{"compound": "NbGa", "space_group": "Cmcm, no. 63", "system": "under biaxial strain of -0.5% in the (010) plane", "method": "rSCAN", "remark": "doubtful: the average over energy may be far from the value at the Fermi level itself, and can even change the other way", "density of states within about 0.2 eV of the Fermi energy [states/eV per atom]": 0.244}